PBE+D3 gives the (10-10) surface plane of wurtzite InP (thickness t = 7.2 Å) an ionization potential (IP) of 5.21 eV. Measurements on InP (F-43m) find an ionisation energy of 5.85 eV. DFT-PBEsol gives the (010) surface plane of HfSiO4 (No. 65) (thickness t = 9.8 Å) an ionization potential (IP) of 6.74 eV. PBE+D3(BJ) predicts that the (100) surface of SnGeSiN4 (P21/m) (14.2 Å film) has an ionization potential (IP) of 4.78 eV. DFT (LDA) gives the (010) surface plane of HfZrO4 (No. 11) (thickness t = 7.1 Å) an ionization potential (IP) of 6.04 eV. SCAN predicts that the (100) surface plane of Cd2Sn3O8 (No. 12) (thickness t = 10.6 Å) has an ionization potential (IP) of 6.59 eV. PBE0@PBE gives a sheet of Bi4S3Se3 (Pm) (2 layers) (remark: doubtful) an ionization potential (IP) of 6.10 eV. hybrid DFT (HSE06) gives a sheet of Ga3Te2Se an ionization potential (IP) of 5.61 eV. DFT-PBE gives the (001) surface plane of KSbS2 (No. 15) (thickness t = 14.8 Å) an ionization potential (IP) of 4.76 eV. r2SCAN+D4 gives the (11-20) surface of Al2NP (P3m1) (5.2 Å film) an ionization potential (IP) of 5.58 eV. DFT-PBEsol predicts that the (100) surface plane of CsTlP2S6 (No. 44) (thickness t = 7.1 Å) has an ionization potential (IP) of 5.66 eV. PBE+D4 gives the (110) surface plane of sinoite (Si2N2O) (thickness t = 14.1 Å) an ionization potential (IP) of 6.70 eV. DFT (LDA) gives the (101) surface plane of TlGaTe2 (No. 140) (thickness t = 5.3 Å) an ionization potential (IP) of 5.06 eV. DFT-PBEsol predicts that the (010) surface plane of Cu2ClBr (No. 26) (thickness t = 19.8 Å) has an ionization potential (IP) of 5.06 eV. PBE0@PBE gives the (110) surface plane of AlN (No. 216) (thickness t = 15.6 Å) an ionization potential (IP) of 7.01 eV. In experiments on AlN (P63mc), the ionisation energy is 9.5 eV (air-exposed epitaxial film, unchanged after sputter and anneal, synchrotron ARUPS). DFT-PBE predicts that the (100) surface of BaClBr (P4/nmm) (4.9 Å film) has an ionization potential (IP) of 7.38 eV. HSE06@PBE predicts that the (001) surface plane of sanmartinite (ZnWO4) (thickness t = 5.0 Å) has an ionization potential (IP) of 9.12 eV. DFT (LDA) predicts that a sheet of YCl3 (No. 12) (2L) has an ionization potential (IP) of 8.50 eV. DFT-PBE gives the (11-20) surface plane of GaBNP (No. 160) (thickness t = 8.0 Å) an ionization potential (IP) of 5.18 eV. PBEsol+D3(BJ) gives a sheet of SnSSe (P63mc) (2 layers) (remark: doubtful) an ionization potential (IP) of 6.27 eV. DFT (LDA) gives the (010) surface of SnSi5 (Imm2) (17.8 Å film, hydrogen-capped) an ionization potential (IP) of 4.37 eV. DFT-PBEsol gives neutral Se_Te in a sheet of Bi2Se2Te (35 atoms per supercell) an ionization potential (IP) of 5.94 eV. DFT (LDA) gives the (010) surface plane of AlBNAs (No. 8) (thickness t = 6.6 Å) (remark: doubtful: the cells may differ in a second way, such as a distortion that only some of them made, so their differences needn't come from the stated change) an ionization potential (IP) of 5.22 eV. PBE+D3(BJ) gives a sheet of BiSbSeTe2 (No. 160) (1-layer) (remark: doubtful) an ionization potential (IP) of 5.14 eV. PBEsol+D3(BJ) gives the (10-10) surface plane of 4H-SiC (10.7-Å-thick slab passivated with hydrogen) an ionization potential (IP) of 4.86 eV.